First-principles data

When the Zn₈Ta (100) surface (I4/mmm, tetragonal) (film 8.2 angstroms in thickness) is calculated with HSE06 (remark: doubtful: it includes the strain energy of another functional's geometry), the γ_surf is 0.9 J m⁻².

We ran HSE06 on the Ta₂ZrHfSi₂ (100) surface (I4mm, tetragonal) (film 5.7 angstroms in thickness) and found that its theoretical E_gap is 0.0 eV.

When copper at the zinc position (site 4 of 4) in Zn₄Mg₄S₅Se₃ (P3m1, trigonal) (1 of 12 replaced) is calculated with vdW-DF2 (remark: doubtful: it includes the strain energy of another functional's geometry), the substitution energy E_sub is 1.5 eV.

When lead at the molybdenum position (site 2 of 2) in Mo₂Zn₃O₉ (P2₁/m, monoclinic) (1 of 4 replaced) is calculated with r²SCAN+rVV10, the total spin moment per cell is 2 μB and the maximum local spin moment is 0.844 μB.

When Pd₆ScLa (P4/mmm, tetragonal) is calculated with HSE06, the density of electronic states g(E) within roughly 0.4 eV on either side of the Fermi level is 0.239 states/eV per atom.

We ran r²SCAN+D4 on a neutral Si vacancy (site 2 of 2) in MgBeSi2As4 (I-4) (64-atom cell) and found that its total spin moment per cell is 2.003 μB and its maximum local spin moment is 0.193 μB.

When a neutral gold vacancy in AuRh₄Ti₃ (R3̄m, rhombohedral) (32-atom simulation cell) is calculated with r2SCAN, the density of electronic states g(E) within roughly 0.4 eV on either side of the Fermi level is 0.687 states/eV per atom.

We ran HSE06 on gallium tantalate (I4₁md, tetragonal) and found that its formation energy from the elements is -2.5 eV per atom.